Calculated properties

Crystal, Space group, Case, Method, Remark, Result
α-Al2O3, R-3c, "P atom occupying an Al lattice site, defect charge of +2", r2SCAN + T-matrix, not checked against measurements; the defect's scattering is probably a little low; a charged defect's resonance can depend on the cell's size, lowest phonon resonance frequency (sharp or broad resonance) in the scattering phase shifts 11 THz
initially adsorbate-free monoclinic WO3(001) after uptake of 1.8 HBr per nm², -, in-plane supercell area: 1.08 nm2, r2SCAN+rVV10, -, Q_Bader (mean) of added H bound to 1 O 0.64 e; average H–O distance for added H with 1 bonded O neighbours 0.978 Å
dissociation N2O* → NO* + N* on the Mo(110) surface precovered with 1.1 toluene molecules per nm², -, periodic surface cell of 1.75 square nanometres, r2SCAN+rVV10//rev-vdW-DF2, not checked against measurements; an adsorbed state may be short-lived; it may split as it lands, energy of reaction with all species adsorbed separately -2.85 eV
α-cristobalite SiO2(101) with 4.9 NH2 per nm², -, "etch step (*O)SiF3 + HF(g) + H2O(g) → *OH + H2O(g) + SiF4(g) (HF breaking the last Si-O back bond, with H2O as the proton's relay; once the site has reacted with 2 HF), lateral cell size: 1.63 nm²", RPBE//r2SCAN+rVV10, "r2SCAN+rVV10 missed its lab check on barriers; a higher saddle may lie on the way; a lower path may exist; the saddle covers only a later part of the step; the saddle covers only part of the step; the surface is metastable, as it has a lower form", "Ea,rev (from adsorbed products) 0.93 eV"
4H-SiC, P63mc, "As on Si's site next to vanadium (V, which isn't a vacancy) on Si's site, on the hexagonal site of Si and the quasi-cubic site of Si, net spin 0 μB at charge +2 and 1 μB at charge +1", r²SCAN, "the pair isn't bound at some charges; such barriers missed their lab check, and real ones can be far lower", "ΔEb for hole capture, q = +1 (classical, from potential energy curves along the configuration coordinate) 0.03 eV; ΔEb for h⁺ capture (Marcus), initial charge state +1 0.03 eV"
beta-Ga2O3, C2/m, "Br on O's site, charge +1, on the O site with 3 Ga at 1.84 to 1.94 Å, atom: Ga with 3 O at 1.80 to 1.82 Å and 1 Br at 2.40 Å, 2.4 Å from the defect", r²SCAN, -, Ga Bader charge q (ground state) 1.84 e; defect-induced change in the Bader charge on gallium -0.07 e
cubic Mo3Si, Pm-3n, "Cr3Si-type, uniaxial tension along [100], other stress components relaxed", r²SCAN, -, tensile stress (true) at 15% extension 35.4 GPa; tensile stress (true) at 17.5% extension 37.0 GPa
"hydroxylated monoclinic HfO2(-111), with 2.3 terminal OH and 2.3 bridging OH per nm²", -, "reaction O-H* + GeCl4 → O-GeCl3* + HCl (first ligand exchange), 1.31 nm² cell", r2SCAN+rVV10, -, calculated thin-slab band gap including surface states before the reaction 4.84 eV
"fluorinated monoclinic ZrO2(001), with 7.5 bridging F per nm²", -, "etch step *ZrF2 + *O + HF(g) + H2O(g) → *ZrF2-F + *O-H + H2O(g) (HF splitting its H-F bond over ZrF2 and O, with H2O as the proton's relay), lateral cell size: 1.07 nm²", r2SCAN+rVV10, -, Zr–F distance of the newly created bond at the product geometry 1.93 Å; O–H distance of the newly created bond at the product geometry 0.97 Å
"In-Ga-Zn oxide (amorphous, 1:4:1 metal atomic ratio)", -, "Ga atom (with a share of the trapped electrons; neighbours O at 1.83 and 1.95 Å; H at 2.14 Å; nearest metal In at 2.68 Å; 2.06 Å from the defect) at an O vacancy holding one H (charge -1; as H on metal; the missing O was bonded to 3 Ga; nearest metals Ga at 1.5 Å, Ga at 2.1 Å, Ga at 2.4 Å, Ga at 3.7 Å and Ga at 3.8 Å)", HSE06 on r2SCAN geometries, "such values missed their lab check; a learned potential made the glass; metals trap two of the electrons, and in HSE06 such forms are almost never as stable as charge +1; the sign means little, as η is near 1", ⁷¹Ga quadrupole coupling constant (C_Q) -44.8 MHz; EFG asymmetry parameter η 0.91
"In-Ga-Zn oxide (amorphous, 1:3:6 metal atomic ratio)", -, "O atom (bonded to 1 In, 2 Ga and 1 Zn; 3.18 Å from the defect) at two interstitial H from a split H2 (charge 0; as one H on metal and a hydroxyl; the metals nearest to either H are Zn at 1.7 Å, Zn at 1.8 Å, Ga at 2.3 Å, Zn at 2.5 Å and In at 2.7 Å)", r²SCAN, such values missed their lab check; a learned potential made the glass, oxygen-17 quadrupolar coupling C_Q -2.14 MHz; EFG asymmetry parameter η 0.36
amorphous In-Ga-Zn oxide (In:Ga:Zn = 1:2:1), -, "Ga atom (bonded to 4 O at 1.82 to 1.89 Å) (the highest in coupling of 3 such), defect-free, quenched sample 6", HSE06 on r2SCAN geometries, such values missed their lab check; a learned potential made the glass, ⁷¹Ga quadrupole coupling constant (C_Q) 25.0 MHz
Al(CH3)3 adsorbed on Rh(111) precovered with 11.9 Al per nm², -, 1.01 nm² cell, optB88-vdW//rev-vdW-DF2, the same calculation in rev-vdW-DF2 missed its lab check on clean surfaces; an adsorbed state may be short-lived; the search may have missed a lower arrangement of the layer; it binds differently on the clean surface, adsorption energy difference from the bare surface (positive if weaker) 1.49 eV
N substituting for O near the a-SiO2/a-InGaZnO4 interface, -, "1.3 Å into the amorphous SiO2 from interface 1, at a site bonded to 2 Si + 1 Zn, Fermi level at the VBM of amorphous InGaZnO4, against N2 molecules and O2 molecules", HSE06, one site in one model; not checked against measurements, formation energy of the defect with charge q = +1 4.10 eV; formation energy of the defect with charge q = 0 5.07 eV; formation energy of the defect with charge q = -1 6.98 eV
tetragonal TiSrO3, -, "Mo atom occupying a Ti lattice site, net spin moment: 1 μB for charge +1, 2 μB for charge 0", HISS, depends on the cell's size; may include a distortion of the host itself, ΔQ (+1/0) 2.25 amu^½ Å; largest single-atom relaxation between charge states +1 and 0 0.14 Å
"dissociation of adsorbed Al(CH3)3 into adsorbed Al(CH3)2 and CH3 on I-precovered, Al-terminated θ-CuAl2(001) (6.8 I/nm²)", -, periodic surface cell of 1.46 square nanometres, r2SCAN+rVV10//rev-vdW-DF2, "the same calculation in rev-vdW-DF2 missed its lab check on clean surfaces' barriers; the surface itself rearranges; the layer rearranges into a higher form than its reference, and a lower one may exist; any barrier to entering the layer is left out; only an estimate, as no saddle converged", TS energy vs. gas-phase reactant 0.33 eV
BPSG dielectric containing three boron and two phosphorus atoms per 14 silicon atoms (represented by Si28B6P4O75), -, "reaction Si-O + H2S → Si-SH + H-O of one molecule with one Si-O bond, post-reaction structure for a 1.62 Å scissile bond chosen as representative, where the attacked silicon had 4 O ligands and the leaving oxygen bound 2 Si at 136° to the bond", r2SCAN+rVV10, the glass is a bond-switching model, internuclear distance r between the attacked silicon and the leaving oxygen 2.95 Å; d(Si–S) between the attacked atom and the S from the molecule 2.07 Å; interatomic distance between the reacting molecule's S and the migrating H 3.49 Å; interatomic distance between the departing O and the migrating H 0.97 Å
Si-I, -, "Mg in an interstitial position, charge +1, spin 1/2, about Td symmetry, nucleus: Si with 4 Si at 2.36 Å, 7.09 Å from the atom with the most spin, mean of 4 alike", PBEsol on HSE06 geometries, "probably depends on the cell's size; sensitive to the k-mesh; rough, as it's sensitive to the k-mesh; the isotropic part lacks core polarization", A_iso(²⁹Si) -8.26 MHz; axial spin-dipolar term b of the ²⁹Si A-tensor (A∥ = a_iso + 2b) -0.07 MHz
pristine Ir(111), -, "surface Ir atom (bonded to 9 Ir, and to C of the adsorbate; 0.1 Å above the adsorbate-free surface's top heavy atom; one of 3 alike) beside intact adsorbed Ir(acac)3, 0.63 nm⁻² coverage", PBEsol ΔSCF on r2SCAN+rVV10 geometries, "its lab check passed, but had no case like this", BE(Ir 4f7/2) relative to the Fermi edge with single-line experimental calibration 60.43 eV; Ir 4f7/2 CLS relative to the substrate component -0.37 eV
amorphous Zn2SiO4, -, "reaction Zn-O + HCl → Zn-Cl + H-O of one molecule with one Zn-O bond, at one 1.87 Å bond picked as typical, with the attacked Zn bonded to 4 O, and the leaving O to 1 Si and 2 Zn at angles of 111° and 127° to the bond, in the product", r2SCAN+rVV10, a learned potential made the glass; other bonds change too; the molecule falls apart with no barrier; the attacked bond doesn't fully break, Bader effective charge of the Zn being attacked 1.38 e; atoms-in-molecules (AIM) net charge of the leaving oxygen -1.51 e; Bader charge q of the Cl from the incoming molecule -0.68 e; QTAIM charge of the transferred H atom 0.66 e
B4 ZnO, -, "defect pair of Li in an interstitial position and a Na atom occupying a Zn lattice site, lowest formation energy configuration for each q", r²SCAN, not checked against measurements, "V_rel (q = 0) 8.9 Å^3; biaxial strain coefficient of the formation energy, (001) plane, tensile strain positive, charge state q = 0 -80 meV/%; strain derivative of the defect formation energy under uniaxial tension along [100], charge state 0 -21 meV/%"
H at an interstitial site in amorphous In-Al-Zn oxide (In:Al:Zn = 3:1:2 at. ratio), -, independent structural model 6 with 154 atoms, DD-PBE0 + transition-state theory with r2SCAN prefactors, "a learned potential made the glass; the activation energy is too high, to judge by measurements on In-Ga-Zn oxides", "log₁₀ Dq (cm² s⁻¹), q = +1, at 100 °C -15.4; log₁₀ Dq (cm² s⁻¹), q = +1, at 200 °C -12.5; log₁₀ Dq (cm² s⁻¹), q = +1, at 300 °C -10.7; log₁₀ Dq (cm² s⁻¹), q = +1, at 400 °C -9.4"
"In-Ga-Zn oxide (amorphous, 5:1:6 metal atomic ratio)", -, "H atom (neighbours In at 1.83 Å (which has 5 O); nearest O at 2.46 and 2.52 Å) at interstitial H (charge -1; as H on metal; nearest metals In at 1.8 Å, Ga at 2.2 Å, Zn at 2.6 Å, Zn at 2.7 Å and Ga at 2.9 Å)", LAK on r2SCAN geometries, "such values missed their lab check, which had only other elements; a learned potential made the glass; usually not the lowest form at this charge", quadrupolar coupling C_Q(²H) 0.039 MHz; EFG asymmetry parameter η 0.24
O migration (inward) at RuAl(100) (Al termination), -, "weakest-bound of 4 O adatoms per supercell (5.6 atoms/nm²), from its preferred subsurface site in the top 2.15 Å to its preferred site 2.15 to 4.3 Å below the surface, others still adsorbed", BEEF-vdW on rescaled rev-vdW-DF2 geometries, "not checked against measurements; metastable, as a structure with another adatom moved lies lower; a lower minimum on the outer side makes the barrier from there higher; the saddle leads to a state with another adatom moved; not the effective barrier, as the route passes a lower minimum that would trap the atom", ETS − EIS without zero-point energy 1.13 eV